r²SCAN gives K2Cd2STeSe (Cm) (+1.5% biaxial strain in the (001) plane, other dimensions held) (remark: doubtful) a harmonic mean of the directional hole effective masses of 0.592 mₑ.
optB88-vdW gives potassium tetrachloroaurate (KAuCl₄) (P2₁/c) (remark: doubtful) a harmonic mean of the directional hole effective masses of 3.066 mₑ.
TASK gives MoCl₆ (P3̄1m) (at 0.5 GPa) a harmonic mean of the directional hole effective masses of 2.330 mₑ.
GGA-PBEsol gives Cd₅Mg₂Te₇ (R3m) a harmonic mean of the directional hole effective masses of 0.227 mₑ.
EV93 predicts that C₆H₂₂Br₄N₂Sn (P1̄) (at 3 GPa) has a harmonic mean of the directional hole effective masses of 2.567 mₑ.
GGA-PBEsol gives potassium tetrahydridozincate (K₂ZnH₄) (I4/mmm) (remark: doubtful) a harmonic mean of the directional hole effective masses of 0.413 mₑ.
WC gives BaCu2O2 (I41/amd) a harmonic mean of the directional hole effective masses of 0.902 mₑ.
GGA-PBEsol predicts that BaSeCl (C2/m) (on the lattice of BaSCl) (remark: doubtful) has a harmonic mean of the directional hole effective masses of 1.285 mₑ.
GGA-PBEsol gives WMoSrS₆ (C2/m) (remark: doubtful) a harmonic mean of the directional hole effective masses of 0.655 mₑ.
rev-vdW-DF2 gives Pb₃Sb₂O₈ (C2/m) (+3% biaxial strain in the (001) plane) a harmonic mean of the directional hole effective masses of 1.482 mₑ, a strain-induced change in total energy of 5.113 meV atom⁻¹ and an average in-plane stress (tensile positive) of 1.775 GPa.
OFR2 gives AgLaCaS₂Se (Cmcm) (remark: doubtful) a harmonic mean of the directional hole effective masses of 1.056 mₑ.
r²SCAN gives AgGaSe2O8 (C2/m) (+3.6% uniaxial strain along [001], other dimensions held) (remark: doubtful) a harmonic mean of the directional hole effective masses of 4.471 mₑ.
GGA-PBEsol gives AgC2N3 (Pnma) (remark: doubtful) a harmonic mean of the directional hole effective masses of 1.194 mₑ.
r²SCAN predicts that In₂CaGeO₆ (R3) (R3 order with 60% unlike pairs) (remark: doubtful) has a harmonic mean of the directional hole effective masses of 3.721 mₑ.
HSE06 gives ordered Cd₀.₅Zn₀.₅Se₀.₇₅Te₀.₂₅ (C2) (-0.5% biaxial strain in the (001) plane) (remark: doubtful: the result may have an error that comes from the set-up or the analysis) a harmonic mean of the directional hole effective masses of 0.262 mₑ.
r²SCAN gives Cu2Bi2TiO4SeS (Cmcm) (remark: doubtful: the gap is so narrow that the bands may be inverted) a harmonic mean of the directional hole effective masses of 0.933 mₑ.
HISS predicts that C18H10Cl2O2S2 (P-1) (-2.4% uniaxial strain along [100]) (remark: doubtful) has a harmonic mean of the directional hole effective masses of 7.028 mₑ.
WC gives ordered Al₀.₈In₀.₂P₀.₄Sb₀.₆ (Imm2) (-0.75% uniaxial strain along [001]) a harmonic mean of the directional hole effective masses of 0.195 mₑ.
GGA-PBEsol predicts that ZnLiNaTe₂ (P3m1) (+3% biaxial strain in the (0001) plane) has a harmonic mean of the directional hole effective masses of 0.346 mₑ, a strain-induced change in total energy of 8.742 meV atom⁻¹ and an average in-plane stress (tensile positive) of 1.835 GPa.
GGA-PBEsol gives ordered Ta₁.₅Nb₀.₅O₃ (P1̄) a harmonic mean of the directional hole effective masses of 2.568 mₑ.
SCAN+rVV10 gives ordered LiSn₀.₅Ge₀.₅Se₂ (Cm) (on the lattice of Li2SnGeS4) a harmonic mean of the directional hole effective masses of 0.269 mₑ.
rev-vdW-DF2 gives Pt₃SnS₈ (C2/m) a harmonic mean of the directional hole effective masses of 0.747 mₑ.
HLE17 gives AuNa₂K₃O₂Te (P4̄m2) (+1% biaxial strain in the (001) plane) a harmonic mean of the directional hole effective masses of 1.530 mₑ.
AM05 predicts that Cs4BiPO5 (Cm) (remark: doubtful) has a harmonic mean of the directional hole effective masses of 3.315 mₑ.